First-principles data

With HSE06 with spin-orbit coupling where it matters, at 300 K, we obtain for Mg2CdAs2 (Fdd2) (carriers: both) a conduction-band DOS effective mass from HSE06 of 0.09 m_e and a HSE06 density-of-states hole mass mdh of 0.58 m_e.